Computed values

At the r2SCAN+rVV10//rev-vdW-DF2 level, the loss of one O atom from adsorbed COOH to the Cu(111) surface, leaving COH* and O* (remark: not checked against measurements) shows a ΔE of reaction with adsorbates at infinite separation of 1.20 eV.
At the RPBE//rev-vdW-DF2 level, the reaction BHOC(CF3)(CHC(CF3)(O))* → hfac* + BH* on Rh(211) (hfac: hexafluoroacetylacetonate) (remark: not checked against measurements) shows a ΔE of reaction with adsorbates at infinite separation of 0.21 eV.
At the rev-vdW-DF2//r2SCAN+rVV10 level, the reaction MoO2Cl2 → MoO2Cl* + Cl* at a full inhibitor layer of benzaldehyde (bound by benzaldehyde → C7H5O* + ½ H2; 2.0 per nm²), less one molecule per cell, on bare (110) face of molybdenum (1.54 nm² supercell) (remark: not checked against measurements) shows an E(adsorbed products) − E(separated reactants) of -4.48 eV.
According to rev-vdW-DF2, the loss of one O atom from adsorbed CF3CO to the Ir(111) surface, leaving CCF3* and O* (remark: not checked against measurements) has a ΔE of reaction with adsorbates at infinite separation of -0.44 eV.
According to r2SCAN+rVV10//rev-vdW-DF2, the surface reaction Ti(CH3C(CH2)CH3)F3(ads) → TiF3(ads) + CH3C(CH2)CH3(ads) on Al-terminated γ-TiAl(110) (remark: this method puts whole depositions too far uphill; the energy of spin polarization is rev-vdW-DF2's; the slab's lower magnetic state isn't used) has a ΔE of reaction with adsorbates at infinite separation of 0.46 eV.
At the rev-vdW-DF2 level, the reaction Al(CH3CH(CH2)CH3)(Cp)* → Al(Cp)* + CH3CH(CH2)CH3* on Al-terminated θ-CuAl2(001) (remark: this method puts whole depositions too far uphill; a bond is so stretched that an adsorbate may be little more than its pieces) shows a ΔE of reaction with adsorbates at infinite separation of 0.01 eV.
At the optB88-vdW//rev-vdW-DF2 level, CH3OH(ads) → CH3O(ads) + H(ads) on Al3Sc(111) with mixed Al/Sc termination (remark: not checked against measurements) shows a ΔE of reaction with adsorbates at infinite separation of -1.36 eV.
According to HSE06-D3(BJ)//r2SCAN+rVV10, the reaction N-H* + SiMe3(NMe2) → N-SiMe3* + HNMe2 (SiMe3(NMe2) = (dimethylamino)trimethylsilane) on amorphous Si2N2O slab bearing NH2 (1.7 nm⁻²), OH (3.4 nm⁻²) and NH (3.4 nm⁻²) (1.18 nm² supercell) (remark: not checked against measurements; its edge-sharing tetrahedra may be unusually reactive; one patch of a glass that a learned potential made; the slab has a lower form) has an E(adsorbed products) − E(separated reactants) of -0.92 eV, a ΔE, separated reactants → separated products of -0.56 eV and an energy cost of desorbing the volatile by-product of 0.36 eV.
According to RPBE//rev-vdW-DF2, cyclo[CH(SiI3)CHCHCHCH](ads) → C5H5(ads) + SiI3(ads) over Si-terminated CoSi2 (111) (remark: not checked against measurements) has a ΔE of reaction with adsorbates at infinite separation of -0.62 eV.
At the optB88-vdW//r2SCAN+rVV10 level, the reaction O-H* + SiH3(NSi2H6) → O-SiH2(NSi2H6)* + H2 on a-SiO2 (4.1 OH/nm²) (1.45 nm² supercell) (remark: not checked against measurements; one patch of a glass that a learned potential made; the slab has a lower form) shows an E(adsorbed products) − E(separated reactants) of -1.54 eV, a ΔE, separated reactants → separated products of -1.46 eV and an energy cost of desorbing the volatile by-product of 0.08 eV.
At the rev-vdW-DF2//r2SCAN+rVV10 level, the reaction BH3(g) → BH2* + H* (dissociative adsorption) at the two atoms of one dimer (bare Si and bare Si) on otherwise Br-terminated Si(001)-(2×1) (2.36 nm² surface cell) (remark: not checked against measurements) shows an E(product) − E(separated reactants) of -2.09 eV.
At the r2SCAN on r2SCAN+rVV10 geometries level, the reaction Si-O + HF → Si-F + H-O of one molecule with one Si-O bond in Zn2SiO4 (amorphous) (scission of one typical 1.65 Å bond, first shell of attacked Si: 4 O, of departing O: 1 Si + 2 Zn, O-centered angles involving this bond 117° and 134°) (remark: the same calculation in r2SCAN+rVV10 missed its lab check on reaction energies; a learned potential made the glass; other bonds change too; the search is unsure in glasses with a metal) shows an energy of reaction from the separated gas molecule and glass, negative when energetically favored of 0.04 eV.
According to r2SCAN+rVV10, the reaction O-[C3H9Si]* + Zr(NMe2)4 → O-Zr(NMe2)3* + [C3H9Si]NMe2 (Zr(NMe2)4 = tetrakis(dimethylamido)zirconium) at a full inhibitor layer of (dimethylamino)trimethylsilane (bound by SiMe3(NMe2) + H* → SiC3H9* + C2H7N; 3.0 per nm²), less one molecule per cell, on hydroxylated m-ZrO2(-111) with 4.5 bridging OH/nm² (1.33 nm² supercell) (remark: not checked against measurements) has an E(adsorbed products) − E(separated reactants) of -0.35 eV and a ΔE, separated reactants → separated products of -0.47 eV.
According to r2SCAN+rVV10, the reaction [C2H3O2]H* + HfCl4 → [C2H3O2]HfCl3* + HCl at a full inhibitor layer of acetic acid (bound by AcOH + OH* → C2H3O2* + H2O; 3.9 per nm²) on a-Ta2O5 (4.7 OH/nm²) (1.27 nm² supercell) (remark: not checked against measurements; one patch of a glass that a learned potential made; the slab has a lower form) has an E(adsorbed products) − E(separated reactants) of -0.78 eV and a ΔE, separated reactants → separated products of -0.46 eV.
At the optB88-vdW//rev-vdW-DF2 level, Mo(NH)F2* → MoNF2* + H* on the Mo/N-terminated β-Mo2N(001) surface (remark: this method puts whole depositions too far uphill) shows a ΔE of reaction with adsorbates at infinite separation of 0.08 eV.
According to HSE06-D3(BJ)//r2SCAN+rVV10, the reaction N-H* + HfCp(OMe)3 → N-Hf(C5H5)(OMe)2* + MeOH (HfCp(OMe)3 = (cyclopentadienyl)trimethoxohafnium) on amorphous Si3N4 with 4.3 NH2 and 4.3 NH per 100 Å² of surface (1.16 nm² supercell) (remark: not checked against measurements; its edge-sharing tetrahedra may be unusually reactive; one patch of a glass that a learned potential made; the slab has a lower form) has an E(adsorbed products) − E(separated reactants) of -0.66 eV, a ΔE, separated reactants → separated products of -0.31 eV and an energy cost of desorbing the volatile by-product of 0.35 eV.